r2SCAN meta-GGA run on LiZrRhSn (F-43m) (remark: doubtful) finished: hole mass (harmonic mean over directions) = 0.901 m_e
PET-MAD-S 1.6 (machine-learned potential) run on monoclinic WP2, ε_[100] = +3%, uniaxial finished: energy relative to the unstrained cell = 10.02 meV/atom, uniaxial stress, positive in tension = 6.770 GPa
OFR2 run on Nb2GaSb3 (P-4m2) finished: density of states within about 0.2 eV of the Fermi level = 0.286 states/eV per atom
DFT (PBEsol) run on ZnAuNd2Si2 (P-6m2), at 6 GPa finished: lattice constant a = 4.219 Å, lattice constant c = 7.633 Å, density = 8.569 g/cm³, mean distance to the nearest neighbour = 2.652 Å, shortest distance from Si to its first shell of neighbours = 2.436 Å, longest distance from Si to its first shell of neighbours = 2.436 Å
DFT (PBEsol) run on HfSiGe2O8 (Cmmm) finished: static dielectric constant = 28.0
DFT (PBEsol) run on InAl2 (Pmmn) finished: density = 4.731 g/cm³, mean distance to the nearest neighbour = 2.875 Å, lattice constant a = 2.976 Å, lattice constant b = 4.753 Å, lattice constant c = 8.376 Å, mean distance from the Al site to its first shell of neighbours = 3.059 Å
WC run on ZnCoZrSc (P4mm), shear strain of +4.5% between the [001] and [100] directions finished: net magnetic moment = 0.14 μB/atom
optB88-vdW run on SnZnAgRu (F-43m) finished: density of states within about 0.2 eV of the Fermi level = 0.615 states/eV per atom, mean Fermi velocity = 5.571 10⁵ m/s
DFT-LDA run on In2B4As3Sb3 (P3m1) finished: volume = 19.8 Å³/atom
HSE06 hybrid DFT run on Hf2NbV5S12 (P1), +2.4% biaxial strain in the (001) plane finished: calculated band gap = 1.35 eV
DFT (PBEsol) run on LiIBr2 (P63/mmc), ε_[1-100] = +1%, uniaxial finished: calculated band gap = 0.63 eV
rVV10 run on As2Se3 (P-3m1), (0001) plane strained biaxially by +2.4%, remaining dimensions unchanged finished: lowest optical phonon at the zone centre (negative if imaginary) = -52.11 cm⁻¹
MACE-MPA-0 (machine-learned potential) run on ZnAl2SnN4 (I-4) finished: elastic constant C44 = 129.8 GPa, Poisson's ratio (Hill average) = 0.287, longitudinal speed of sound in a polycrystal = 7.577 km/s, transverse speed of sound in a polycrystal = 4.140 km/s, elastic Debye temperature = 597.2 K
HSE06 hybrid DFT run on Li4Au (I4/mmm), using the AuMg4 cell parameters (remark: doubtful: it relaxed to a cell whose proportions differ from the given one's by over 8%; without LO-TO splitting) finished: highest zone-center phonon frequency = 361 cm-1
rev-vdW-DF2 run on LaRhAs (P63/mmc) finished: lowest optical phonon at the zone centre (negative if imaginary) = 64.83 cm⁻¹
PET-OMat-S (machine-learned potential) run on RhMgF6 (R-3) (remark: without LO-TO splitting) finished: highest zone-center phonon frequency = 607 cm-1